clean (111) surface of rhodium, W atom (bonded to 6 Cl, and to Rh of the surface) of intact adsorbed WCl6, areal coverage of 1.01 per square nanometer
functional: RPBE ΔSCF on r2SCAN+rVV10 geometries
remark: not checked against measurements; at best metastable, as a reacted form is lower; less sure for a transition metal in a compound
core-level W 4f7/2 binding-energy shift (relative to W bonded to 6 Cl in gaseous WCl6, after adding the adsorbate-free surface's work function): -5.24 eV

SiO₂(10-10) (α-quartz) hydroxylated with 7.6 vicinal silanols per nm², W atom (in F5W; bonded to 5 F, and to O of the surface) of the adsorbed product of the step O-H* + WF6 → O-WF5* + HF, areal coverage of 0.76 per square nanometer
functional: r2SCAN ΔSCF on r2SCAN+rVV10 geometries
remark: not checked against measurements; the product may have lower forms; less sure, as electrons probably drifted into a level that the hole pulls down; less sure for a transition metal in a compound
core-level W 4f7/2 binding-energy shift (relative to W bonded to 6 F in gaseous WF6): -1.92 eV
final-state (screening) part of the W 4f7/2 shift (relative to W bonded to 6 F in gaseous WF6): -1.40 eV